First-principles data

Al<sub>4</sub>AuPtBa<sub>2</sub> (Amm2, No. 38)
functional: GGA-PBEsol
formation energy: -0.6 eV per atom

Ru<sub>2</sub>Mo<sub>4</sub>NbTi (11-20) (R-3m, No. 166), 11.0 Å film
functional: PET-MAD-S 1.6 (machine-learned potential)
surface energy: 2.6 J/m²

PdAl5 (I4/mcm), Cd substituting for Al (9-fold site), 1 in 40
functional: HSE
substitution energy: 0.5 eV

VZr<sub>3</sub>HfN<sub>5</sub> (110) (I4mm, No. 107), 6.7 Å film
functional: HSE
remark: not the ground state
theoretical band gap: 0.0 eV